With r2SCAN+rVV10 with HSE06 band edges, we obtain for orthorhombic Li2PdO2 (001)/orthorhombic PbZrO3 (011) a VBO (film relative to the substrate) of 0.75 eV and a CBO (film relative to the substrate) of 0.47 eV.

With r2SCAN+rVV10 with HSE06 band edges, we obtain for fluorite CaF2 (111)/rhombohedral SbI3 (0001) a VBO (film relative to the substrate) of -3.57 eV and a CBO (film relative to the substrate) of 3.73 eV.

With r2SCAN+rVV10 with dielectric-dependent hybrid r2SCAN band edges, we obtain for F-43m GaSb(110) on I-42d ZnSnAs2(110) (remark: not checked against measurements) a VBO (film relative to the substrate) of 0.52 eV and a CBO (film relative to the substrate) of 0.47 eV.

With r2SCAN+rVV10 with HSE06 band edges, we obtain for orthorhombic PdS2 (001)/orthorhombic Na3AgO2 (001) a VBO (film relative to the substrate) of -0.34 eV and a CBO (film relative to the substrate) of -1.73 eV.

With r2SCAN+rVV10 with HSE06 band edges, we obtain for monoclinic HfO2 (10-1)/rhombohedral RbTbSe2 (10-11) (remark: 4f levels left out) a VBO (film relative to the substrate) of -1.89 eV and a CBO (film relative to the substrate) of 1.24 eV.

Calculations on P41212 SiO2(001) on Fm-3m SrSe(100) with r2SCAN+rVV10 with HSE06 band edges yield a VBO (film relative to the substrate) of -3.47 eV and a CBO (film relative to the substrate) of 1.14 eV.

With r2SCAN+rVV10 with HSE06 band edges, we obtain for trigonal SrMg2As2 (10-11)/orthorhombic InGaN2 (110) [wurtzite (10-10)] a VBO (film relative to the substrate) of 0.82 eV and a CBO (film relative to the substrate) of 1.08 eV.

With r2SCAN+rVV10 with HSE06 band edges, we obtain for trigonal PtS2 (0001)/cubic Ge (111) a VBO (film relative to the substrate) of -0.52 eV and a CBO (film relative to the substrate) of 0.01 eV.

With r2SCAN+rVV10 with HSE06 band edges, we obtain for tetragonal FeF2 (110)/orthorhombic InI (010) a VBO (film relative to the substrate) of -0.64 eV and a CBO (film relative to the substrate) of 1.66 eV.

With r2SCAN+rVV10 with HSE06 band edges, we obtain for tetragonal ZnGeP2 (101)/orthorhombic AlInN2 (100) [wurtzite (11-20)] a VBO (film relative to the substrate) of 1.19 eV and a CBO (film relative to the substrate) of 0.54 eV.

With r2SCAN+rVV10 with HSE06 band edges, we obtain for cubic AlAs (110)/tetragonal ZnSnAs2 (110) (remark: not checked against measurements) a VBO (film relative to the substrate) of -0.77 eV and a CBO (film relative to the substrate) of 0.57 eV.

Calculations on F-43m BAs(111)B on P-6m2 InSe(0001) with r2SCAN+rVV10 with HSE06 band edges yield a VBO (film relative to the substrate) of 0.45 eV and a CBO (film relative to the substrate) of 1.10 eV.

Calculations on tetragonal InGaSb2 (112) [zincblende (110)]/orthorhombic Sr2In2O5 (100) with r2SCAN+rVV10 with HSE06 band edges yield a VBO (film relative to the substrate) of 0.92 eV and a CBO (film relative to the substrate) of -1.27 eV.

Calculations on tetragonal AgInS2 (103)/tetragonal CuGaTe2 (103) with HSE06 (remark: not checked against measurements) yield a VBO (film relative to the substrate) of -1.08 eV and a CBO (film relative to the substrate) of -0.84 eV.

With r2SCAN+rVV10 with HSE06 band edges, we obtain for rhombohedral InSe (0001)/tetragonal SrWO4 (112) a VBO (film relative to the substrate) of 2.58 eV and a CBO (film relative to the substrate) of -2.24 eV.

Calculations on hexagonal PbI2 (0001) [4H polytype]/InSe (0001) [P-6m2] with r2SCAN+rVV10 with HSE06 band edges yield a VBO (film relative to the substrate) of -0.89 eV.